Computed values

ordered In0.75Al0.25As in Cm, Cm order with 46% unlike pairs | r2SCAN | formation energy: -0.45 eV per atom
AuAl2 in P-3m1 | PET-OMat-S (machine-learned potential) | formation energy: -0.22 eV per atom [measured: AuAl2 (α): formation enthalpy = -126.4 kJ/mol]
Hf4MnAs in P4/mcc | PBE | formation energy: -0.42 eV per atom
ordered ZrAs1.25P0.75 in Pm | revPBE (remark: doubtful: it includes the strain energy of another functional's geometry) | formation energy: -0.84 eV per atom
Li2PtGa in F-43m | SevenNet-0 (machine-learned potential) | formation energy: -0.66 eV per atom
TaTi2C2Si in P-6m2 | LDA | formation energy: -0.84 eV per atom
SrPb2Zr3O9 in Amm2 | PBEsol | formation energy: -2.83 eV per atom
V2HfMoO8 in Cmmm | LDA (remark: doubtful: it includes the strain energy of another functional's geometry) | formation energy: -2.78 eV per atom
BaAl2TiO6 in P4/mmm | SevenNet-l3i5 (machine-learned potential) | formation energy: -2.53 eV per atom
rh-In2O3 | PBE | formation energy: -1.49 eV per atom [measured: formation enthalpy = -925.92 kJ/mol (α, 298 K)]
Co3Ni in P63/mmc | PBEsol | formation energy: -0.02 eV per atom
Ga3Al3Sb5P in P3m1 | PBEsol (remark: doubtful: it includes the strain energy of another functional's geometry) | formation energy: -0.12 eV per atom
PdPtS2 in C2/m | PBE+D3(BJ) | formation energy: -0.26 eV per atom
YMn3Ta3Ge6 in P6mm | PET-OMat-S (machine-learned potential) | formation energy: -0.28 eV per atom
GeO in Cmce | LDA (remark: doubtful: it includes the strain energy of another functional's geometry) | formation energy: -1.12 eV per atom [measured: GeO (phase not stated): formation enthalpy = -261.9 kJ/mol (298 K)]
Y4AsPSe3 in P-6m2 | revTPSS (remark: doubtful: it includes the strain energy of another functional's geometry) | formation energy: -1.49 eV per atom